Formula & Space group & System & measured & Method & Remark & Result \\
\hline
InSbSe & Cm & T = 300 K & - & r2SCAN+rVV10 & - & lattice thermal conductivity 3.2 W/(m K); isotopically pure lattice thermal conductivity 3.2 W/(m K); lattice thermal conductivity in 100 nm grains 2.0 W/(m K); lattice thermal diffusivity 2.7 mm²/s; isochoric heat capacity 1.19 MJ/(m³ K); heat capacity weighted anharmonic linewidth percent of frequency 0.97 \\
K3NO4 & Pnma & holes & - & HSE06 + spin-orbit coupling & The holes are so heavy that they may hop rather than move in bands, which the calculation assumes & highest power factor over relaxation time (300 K) 7.7 ×10¹⁰ W/(m K² s); highest power factor over relaxation time (600 K) 6.5 ×10¹⁰ W/(m K² s); highest power factor over relaxation time (900 K) 5.6 ×10¹⁰ W/(m K² s) \\
Ca3Rh2Ga3 & Pnma & - & - & PBEsol & - & resistivity rise at 300 K 0.35 % per K; resistivity at 77 K 26 μΩ cm; resistivity of 8nm wire along best of three axes at 300 K 110 μΩ cm; current weighted mean free path at 300 K 2.7 nm; Drude lifetime at 300 K 9.8 fs; electronic thermal conductivity by Wiedemann Franz at 300 K 5.5 W/(m K) \\
Zr2Pt2GaBi & I-42d & - & - & r2SCAN & signs depend on the cell's orientation & second-harmonic coefficient (d14) 162 pm/V \\
delta-FeAl3Si2 & Pbcn & - & - & r2SCAN & - & phonon energy below which half of the resistivity at 77 K lies 19 meV \\
FeAu3O6 & C2/m & - & - & r2SCAN+U & - & highest phonon frequency 745 cm-1; mean phonon frequency 357 cm-1; Debye temperature of the mean phonon frequency 686 K; widest phonon gap 164 cm-1; zero point energy 66.5 meV/atom; isochoric specific heat at 298 K 0.254 J/(g K) \\
SrFe2O4 & P2_1/m & T = 300 K & - & r2SCAN+U & - & lattice thermal conductivity (a) 8.4 W/(m K); lattice thermal conductivity (b) 8.0 W/(m K); lattice thermal conductivity (c) 5.8 W/(m K) \\
Nd2O3 & Ia-3 & - & refractive index 1.93 (6-coordinated Nd, at 589 nm, mean over crystal directions if anisotropic) & HSE06 & - & electronic permittivity 3.72; refractive index 1.93; birefringence 0.000; reflectance below the gap 0.101; electronic polarisability 9.82 Å³ per formula unit \\